First-principles data

H at an interstitial site near the interface between (001)-oriented bixbyite In2O3 and an amorphous Al2O3 overlayer, 2.6 Å into the bixbyite In2O3 from interface 2, bonded to 1 O at charge +1, bonded to 1 Al + 1 In at charge -1
functional: TASK
remark: one site in one model; one charge is only metastable; the same calculation in HSE06 missed its lab check
E(+1/0) − EV in bixbyite In2O3: 4.95 eV